- BeZnSi2P4 (I-4): DFT (r2SCAN) band gap temperature coefficient near 300 K at fixed lattice (r2SCAN phonons) -0.286 meV/K
- rhombohedral Al1 As1 Se1 Zn1 (R3m, no. 160): DFT (r2SCAN) band gap temperature coefficient near 300 K at fixed lattice (r2SCAN phonons) -0.431 meV/K
- tetragonal Ag1 Al3 As2 Se2 (P-4m2, no. 115): DFT (r2SCAN) band gap temperature coefficient near 300 K at fixed lattice (r2SCAN phonons) -0.238 meV/K
- 2H-MoS2 (P63/mmc): DFT (r2SCAN) band gap temperature coefficient near 300 K at fixed lattice (r2SCAN phonons) -0.195 meV/K
- rhombohedral Mg1 O3 Zr1 (R3c, no. 161): DFT (r2SCAN) band gap temperature coefficient near 300 K at fixed lattice (r2SCAN phonons) -0.802 meV/K